Calculated properties

[PBEsol] (110)-oriented tetragonal IrMn surface (space group P4/mmm), 3.7 Å film (remark: doubtful: it includes the strain energy of another functional's geometry): γ_surf = 3.2 J m⁻²
[PBE] rhombohedral CaCN₂ (space group R3̄m): theoretical direct gap Eg,dir = 4.367 eV
[WC] (101̄0)-oriented wurtzite ZnS surface, 9.8 Å film: E_vac − E_CBM = 3.4 eV [observed: ZnS (phase not stated): electron affinity = 3.82 eV (300 K)]
[PBEsol] monoclinic In₂Ga₂P₂SbAs (space group Pm): ΔEf = -0.2 eV atom⁻¹
[LAK] orthorhombic HfZr₃O₈ (space group Amm2): theoretical largest energy gap near the Fermi level = 4.788 eV, theoretical gap between the highest occupied and lowest unoccupied levels = 4.788 eV
[PBEsol] cubic Ru (space group Fm3̄m), neutral nitrogen interstitial (Nᵢ), 27-atom cell: N(E) within ~0.4 eV of EF = 0.956 states/eV per atom
[optB88-vdW] WTiGe2 (space group Pmm2), Ga substituting for Ge (next to 6 Ge, 2 Ti and 4 W), 12.5% Ga: N(E) within ~0.4 eV of EF = 0.497 states/eV per atom
[SevenNet-l3i5 (machine-learned potential)] monoclinic Ga₅P₄As (space group Cm): isotropic shear modulus μ (Hill approximation) = 37.14 GPa, Hill-averaged Young's modulus = 94.55 GPa, Poisson's ratio (Hill) = 0.273, empirical Vickers hardness estimate = 5.608 GPa, polycrystalline longitudinal sound velocity = 5.282 km s⁻¹, polycrystalline transverse sound velocity = 2.952 km s⁻¹